Calculated properties

hexagonal Ta2GaC(0001)/monoclinic As2Te3(100)
functional: r2SCAN+rVV10
shortest interatomic distance across the interface: 2.52 Å
interface dipole barrier: 0.54 eV

tetragonal InGaP2(112) [zincblende (110)]/tetragonal AlInAs2(112) [zincblende (110)] heterostructure, coincidence cell 2
functional: r2SCAN+rVV10 with HSE06 band edges
remark: not checked against measurements
ΔE_v (InGaP2 relative to AlInAs2): -0.22 eV
ΔE_c (InGaP2 relative to AlInAs2): 0.16 eV

NiSi on Si(110), with segregated Cl
functional: r2SCAN with HSE06 band edges
remark: this method failed its lab check
Φ_Bn: 0.33 eV
Φ_Bp: 0.79 eV

Ag(111) bonded to Sn-terminated CaSnO3(010)
functional: r2SCAN+rVV10
equilibrium interfacial distance d_0: 2.07 Å

orthorhombic CaCl2(100)/rhombohedral CuAlO2(01-12) heterostructure
functional: r2SCAN+rVV10 with HSE06 band edges
ΔE_v (CaCl2 relative to CuAlO2): -2.21 eV
ΔE_c (CaCl2 relative to CuAlO2): 1.34 eV

a-Nb0.6Ta0.4O1.82N0.45/InAs
functional: dielectric-dependent PBE0
remark: a learned potential made the glass; this method failed its lab check
calculated gate dielectric bandgap: 4.069 eV

Ba0.5Ca0.5SnO3/Sr0.5Pb0.5HfO3 heterostructure, strained to Ba0.5Ca0.5SnO3 (001)
functional: a dielectric-dependent hybrid + spin-orbit coupling
remark: this method failed a lab check: barrier for electrons
ΔE_c (Sr0.5Pb0.5HfO3 relative to Ba0.5Ca0.5SnO3): 1.731 eV

CuAu(101) on GaN(10−10) (wurtzite structure)
functional: r2SCAN+rVV10 with HSE06 band edges
Φ_Bn: 1.65 eV

I41/amd YVO4(110) on Fm-3m ScN(100)
functional: r2SCAN+rVV10 with HSE06 band edges
ΔE_v (YVO4 relative to ScN): -3.97 eV
ΔE_c (YVO4 relative to ScN): -0.44 eV

Pa-3 MgTe2(100) on P42/nmc HfO2(001)
functional: r2SCAN+rVV10 with HSE06 band edges
ΔE_v (MgTe2 relative to HfO2): 3.76 eV
ΔE_c (MgTe2 relative to HfO2): -0.81 eV

Rh2Si on BP(001)
functional: r2SCAN with HSE06 band edges
remark: this method failed a lab check: a barrier's change between two contacts on one III–V crystal; this method failed a lab check: a barrier's change between two nitrides or other such compounds on Si or Ge
Φ_Bn: 1.31 eV
Φ_Bp: 0.64 eV

YRh5 in contact with H-terminated diamond(111)
functional: DFT (r2SCAN)
interface energy per unit area: 0.19 J/m^2

R-3m PtTe(0001) on C2/m TiO(001)
functional: r2SCAN+rVV10
W_sep: 1.47 J/m^2
shortest interatomic distance across the interface: 2.73 Å
CPD: 1.80 eV

cubic LiBr(110)/orthorhombic Sr3Sn2O7(100)
functional: r2SCAN+rVV10
W_sep: 0.79 J/m^2
shortest interatomic distance across the interface: 1.78 Å
interface dipole barrier: 2.48 eV

ZrZn in contact with GaN(0001)
functional: DFT (r2SCAN)
interface energy per unit area: 0.02 J/m^2

Zr(0001) bonded to NiSi(011)
functional: r2SCAN+rVV10
equilibrium interfacial distance d_0: 1.42 Å

rhombohedral SrCeN2(10-14)/tetragonal Ba4As2O(001) heterostructure
functional: r2SCAN+rVV10 with HSE06 band edges
ΔE_v (SrCeN2 relative to Ba4As2O): -0.51 eV
ΔE_c (SrCeN2 relative to Ba4As2O): 0.33 eV

cubic LaNi2(110)/cubic AlAs(110)
functional: r2SCAN+rVV10
remark: this method failed a lab check: work of separation
W_sep: 1.93 J/m^2

RuB2 on 4H-SiC(000-1)
functional: DFT (r2SCAN)
interface energy per unit area: 1.81 J/m^2

cubic GaAs(110)/cubic ZnSe(110) heterostructure
functional: r2SCAN+rVV10 with dielectric-dependent hybrid r2SCAN band edges
remark: this method missed its lab check
ΔE_c (GaAs relative to ZnSe): -0.22 eV
experimental value: the interface of ZnSe with GaAs: conduction band offset 0.75 eV (in size, (001) face, ZnSe on GaAs(001), Se-rich interface, photoemission)

interfacial indium impurity on silicon lattice sites, epitaxial NiSi2(111) on Si(111), type A, sheet concentration of 1.95×10¹⁴ atoms/cm²
functional: hybrid DFT (HSE06)
remark: an idealized interface; the same calculation in r2SCAN failed its lab check
interfacial segregation energy (Si bulk reference): -0.98 eV
impurity segregation energy (interface minus bulk NiSi2): 0.04 eV
partition energy ΔE_part (NiSi2 − Si): -1.02 eV
ΔSBH for electrons (doped − undoped): 0.07 eV

R-3c Ga2O3(01-12) on Cm AlGa3N4(010) [wurtzite (11-20)]
functional: r2SCAN+rVV10
W_sep: 3.25 J/m^2
shortest interatomic distance across the interface: 1.80 Å
interface dipole barrier: 0.20 eV

cubic InSb(110) with a hexagonal AlB2(0001) overlayer
functional: r2SCAN+rVV10 with HSE06 band edges
remark: this method failed a lab check: a barrier's change between two metals on one substrate
Φ_Bn: -0.25 eV
Φ_Bp: 0.34 eV

YTe in contact with α-Ga2O3(0001)
functional: DFT (r2SCAN)
interface energy per unit area: -3.33 J/m^2

ErZn12 in contact with Ge(110)
functional: DFT (r2SCAN)
interface energy per unit area: 0.70 J/m^2

Bi(0001) bonded to rutile-type TiO2(100)
functional: r2SCAN+rVV10
equilibrium interfacial distance d_0: 2.84 Å

hexagonal perovskite Ba5Ta4O15(0001) with a TiSi2(010) [Fddd] overlayer
functional: r2SCAN+rVV10 with HSE06 band edges
remark: this method failed a lab check: a barrier's change between two metals on one substrate
Φ_Bn: 0.20 eV
Φ_Bp: 4.14 eV

orthorhombic NiSi(111)/monoclinic Al2Ge2O7(100)
functional: r2SCAN+rVV10
remark: this method failed a lab check: work of separation
W_sep: 1.35 J/m^2

cubic ScNiBi(110) with a tetragonal FeNi(100) overlayer
functional: r2SCAN+rVV10 with HSE06 band edges
remark: this method failed a lab check: a barrier's change between two metals on one substrate
Φ_Bn: 0.22 eV
Φ_Bp: -0.02 eV

a-P0.7Ta0.3O2.5/GaN
functional: r2SCAN with hybrid band edges
remark: a learned potential made the glass; this method failed a lab check: barrier for electrons
electron injection barrier: 3.193 eV

rhombohedral RbLuO2(0001)/orthorhombic BaMgF4(010) heterostructure
functional: r2SCAN+rVV10 with HSE06 band edges
ΔE_v (RbLuO2 relative to BaMgF4): 7.61 eV
ΔE_c (RbLuO2 relative to BaMgF4): 3.32 eV

hexagonal SrTa4O11(11-20) with a hexagonal PtSb(10-10) overlayer
functional: r2SCAN+rVV10 with HSE06 band edges
remark: this method failed a lab check: a barrier's change between two metals on one substrate
Φ_Bn: 1.94 eV
Φ_Bp: 2.97 eV